Simulation summary

compound	symmetry	theory	ε″ (interband, 3 eV)	ε″ (interband, 5 eV)
Fe6SrGe6	#191	r²SCAN	18	12
Zn3Pd4La2Ge	#115	r²SCAN	9.4	5.8